First-principles data

Task: estimate the r2SCAN on HSE06 geometries result for a substitutional Cl impurity at the O site next to a substitutional F impurity at the O site in monoclinic zirconia (charge -1, spin 1/2, on the O site with 3 Zr at a mean 2.09 Å and the O site with 3 Zr at a mean 2.09 Å, about C1 symmetry, nucleus: Cl with 4 Zr at 2.41 to 3.04 Å, 1 F at 2.64 Å and 3 O at 2.64 to 2.76 Å, part of the defect, 2.49 Å from the atom with the most spin) (remark: this charge is never the stable one; the isotropic part lacks core polarization; in a test radical the isotropic part was over 25% off the all-electron value).
Answer: Fermi contact term for ³⁵Cl -0.36 MHz and b(³⁵Cl) (with A∥ = a + 2b) 0.44 MHz

Q: What does r2SCAN on HSE06 geometries give for a substitutional Cl impurity at the C site next to a substitutional Sc impurity at the Si site in 4H-silicon carbide in P63mc (4H polytype, charge +1, spin 1/2, on the quasi-cubic site of C and the quasi-cubic site of Si, about Cs symmetry, nucleus: Cl with 3 Si at 2.24 to 2.53 Å and 1 Sc at 2.49 Å, part of the defect, 2.53 Å from the atom with the most spin) (remark: the isotropic part lacks core polarization; in a test radical the isotropic part was over 25% off the all-electron value)?
A: The Fermi contact term for ³⁵Cl is 79.4 MHz and the b(³⁵Cl) (with A∥ = a + 2b) is 1.43 MHz.